First-principles data

Ca<sub>2</sub>Ir<sub>3</sub>In<sub>5</sub> (space group Cmc2<sub>1</sub>, no. 36); r²SCAN; density of states at the Fermi energy including spin-orbit interaction: 0.46 per eV per atom
Ba3Ag2Sn3 (space group Cmcm); r²SCAN; density of states at the Fermi energy including spin-orbit interaction: 0.65 per eV per atom
Ti5WAl4 (space group P4/mmm); r²SCAN; density of states at the Fermi energy including spin-orbit interaction: 0.53 per eV per atom; cohesive energy including spin-orbit coupling: 4.83 eV per atom
ScHf<sub>5</sub>Zn<sub>6</sub> (space group Immm, no. 71); r²SCAN; density of states at the Fermi energy including spin-orbit interaction: 0.54 per eV per atom; cohesive energy including spin-orbit coupling: 3.83 eV per atom
AgIBr<sub>5</sub> (space group P-1, no. 2); r2SCAN+rVV10; density of states at the Fermi energy including spin-orbit interaction: 0.16 per eV per atom
CsAgPaSe<sub>4</sub> (space group P2<sub>1</sub>/m, no. 11); r2SCAN+rVV10; density of states at the Fermi energy including spin-orbit interaction: 0.13 per eV per atom
Hf<sub>2</sub>V<sub>3</sub>Co (space group R-3m, no. 166); r²SCAN; density of states at the Fermi energy including spin-orbit interaction: 0.52 per eV per atom; cohesive energy including spin-orbit coupling: 5.25 eV per atom
HgSnBi2 (space group P4/mmm); r2SCAN+rVV10; density of states at the Fermi energy including spin-orbit interaction: 0.56 per eV per atom
LaRh<sub>2</sub>Sn<sub>2</sub> (space group I4/mmm, no. 139); r²SCAN; density of states at the Fermi energy including spin-orbit interaction: 0.61 per eV per atom
Y6Zn2Bi (space group Immm); r²SCAN; density of states at the Fermi energy including spin-orbit interaction: 0.62 per eV per atom
Sc<sub>6</sub>BiSb<sub>2</sub>Se<sub>3</sub> (space group C2/m, no. 12); r²SCAN; density of states at the Fermi energy including spin-orbit interaction: 0.50 per eV per atom
Mg<sub>8</sub>RuPt<sub>2</sub> (space group Immm, no. 71); r²SCAN; density of states at the Fermi energy including spin-orbit interaction: 0.40 per eV per atom; cohesive energy including spin-orbit coupling: 3.14 eV per atom
Pr<sub>5</sub>Tl<sub>3</sub> (space group I4/mcm, no. 140); r²SCAN (remark: 4f levels left out); density of states at the Fermi energy including spin-orbit interaction: 0.76 per eV per atom
Ta<sub>2</sub>Co<sub>3</sub>Zn<sub>2</sub> (space group R-3m, no. 166); r²SCAN; density of states at the Fermi energy including spin-orbit interaction: 0.35 per eV per atom; cohesive energy including spin-orbit coupling: 4.64 eV per atom
Mg<sub>2</sub>Ir<sub>3</sub>Zn (space group P6<sub>3</sub>/mmc, no. 194); r²SCAN; density of states at the Fermi energy including spin-orbit interaction: 0.72 per eV per atom; cohesive energy including spin-orbit coupling: 4.30 eV per atom
La<sub>3</sub>RuBi (space group Pnma, no. 62); r2SCAN+rVV10; density of states at the Fermi energy including spin-orbit interaction: 0.58 per eV per atom